First-principles data

Within r2SCAN, HfCd2BiO6 (R3) is found to have a Fermi-level DOS including spin-orbit effects of 0.15 per eV per atom.
Ag3TiBr2F6 (C2/m) was studied in r2SCAN, where its magnetic moment at the Br site equals 0.12 μB.
GaPtMg6 (I4/mmm) was studied in r2SCAN, where its main component Vzz of the EFG tensor at Ga equals -2.20 ×10²¹ V/m², its Ga-site field-gradient asymmetry parameter equals 0.00, its size of the Ga NMR quadrupolar coupling CQ equals 9.08 MHz and its highest Ga NQR frequency equals 4.54 MHz.
Al3GaAu2Ca2 (Cm) was studied in r2SCAN, where its average Bader volume per Ca atom equals 13.6 Å^3, its average Bader volume per Au atom equals 33.6 Å^3, its average Bader volume per Ga atom equals 21.3 Å^3 and its average Bader volume per Al atom equals 14.4 Å^3.
Within r²SCAN+rVV10, barium zirconium selenide (Pnma) is found to have a theoretical minimum direct energy gap of 1.00 eV.
TiRbPo2 (C2/c) was studied in r²SCAN+rVV10, where its E(VB) − E(VB−1) in the spin channel of the valence-band maximum equals 0.00 eV.
Within HSE06, Sn3Te3Se (P21/m) is found to have a theoretical bandgap of 0.00 eV.
Within r²SCAN+rVV10, Ti2Te3Se (P-3m1) is found to have a theoretical SOC-corrected band gap of 0.00 eV.
Within r2SCAN, Ni20Mg3B6 (Fm-3m) is found to have a 3d-projected local density of states at the Fermi level per eV per nickel atom of 0.54 and a 2p-projected local density of states at the Fermi level per eV per boron atom of 0.14.
Within r²SCAN+rVV10, C15H10ClN3O5 (P-1) is found to have a 2p orbital population per N atom (occupied states) of 2.8, a mean energy of the filled nitrogen 2p states measured from the valence band edge of -6.30 eV, a 3p orbital population per Cl atom (occupied states) of 5.0 and a mean energy of the filled chlorine 3p states measured from the valence band edge of -4.11 eV.
Within r²SCAN+U, Co3OF5 (Cm) is found to have a hull distance of 46 meV atom⁻¹ and a ρ of 4.71 g cm⁻³.
Within r2SCAN, CoFe4 (R-3m) is found to have a 3d orbital population per Fe atom (occupied states) of 6.8, an EF-referenced center of mass of the occupied Fe 3d partial DOS of -2.49 eV, a 3d orbital population per Co atom (occupied states) of 7.8 and an EF-referenced center of mass of the occupied Co 3d partial DOS of -2.60 eV.
Within r²SCAN+U+rVV10 shifted to the HSE06 gap, VScCsI6 (P312) is found to have a static index of refraction (electronic only) of 1.94, an electronic dielectric constant of 3.75, a n at 589 nm of 2.02, a Δn (long-wavelength limit) of 0.042, a birefringence value (Δn) at λ = 589 nm of 0.061 and an Abbe number Vd of 14.
Within r2SCAN, Pt4RhFe5 (Pmmm) is found to have a Fermi-level DOS including spin-orbit effects of 0.43 per eV per atom and a cohesion energy calculated with SO coupling of 5.17 eV atom⁻¹.
TaUKS6 (P312) was studied in r²SCAN+rVV10 shifted to the HSE06 gap, where its ordinary refractive index at 589 nm equals 3.74 and its index of refraction along c at a wavelength of 589 nm equals 2.60.
InAuCuTi (F-43m) was studied in r2SCAN, where its average Bader charge of Ti equals 1.41 e, its average Bader charge of Cu equals -0.45 e, its average Bader charge of Au equals -1.33 e and its average Bader charge of In equals 0.37 e.